Computed values

At the r2SCAN meta-GGA level, monoclinic AuCdGaTe3 [Cm] shows a bulk modulus of 48 GPa.
At the HLE17 level, hexagonal VB2 (under +4.5% shear between [0001] and [1-100]) shows a density of states within about 0.2 eV of the Fermi level of 0.428 states/eV per atom and a mean Fermi velocity of 4.307 10⁵ m/s.
According to SevenNet-l3i5 (machine-learned potential), monoclinic AlLa2 [C2/c] (remark: doubtful: it relaxed to a cell whose proportions differ from the given one's by over 8%; without LO-TO splitting) has a highest zone-center phonon of 185 cm-1.
According to HSE12, rhombohedral KRhSe2 [R3m] (biaxially strained by +1.5% in the (0001) plane) (remark: without LO-TO splitting) has a highest zone-center phonon of 253 cm-1.